Q: What does WC give for GaAl3O6 (R-3, #148) (R-3 order with 12% unlike pairs) (remark: doubtful: it includes the strain energy of another functional's geometry)?
A: The relative energy vs. R3 ordering is 5.202 meV per atom.

Task: estimate the GGA-PBEsol result for ScIn3O6 (R32, #155) (R32 order with 38% unlike pairs) (remark: doubtful: it includes the strain energy of another functional's geometry).
Answer: relative energy vs. R3 ordering -0.157 meV per atom

Task: estimate the PBEsol+D3(BJ) result for In3GaO6 (R32, #155) (R32 order with 38% unlike pairs) (remark: doubtful: it includes the strain energy of another functional's geometry).
Answer: relative energy vs. R3 ordering 1.018 meV per atom

Task: estimate the r²SCAN result for InGa3O6 (R32, #155).
Answer: relative energy vs. R3 ordering 1.105 meV per atom